Computed values

## Al(CH₃CH(CH₂)CH₃)2* dissociation to Al(CH₃CH(CH₂)CH₃)* + CH₃CH(CH₂)CH₃* on the mixed Al/Sc termination of Al₃Sc(111)
rev-vdW-DF2 results
stretched Al-C bond length in the TS geometry (bond breaking): 3.18 Å
magnitude of the imaginary frequency at the transition state in the rigid-slab approximation: 74 1/cm
E_ZPE(TS) − E_ZPE(IS): -0.06 eV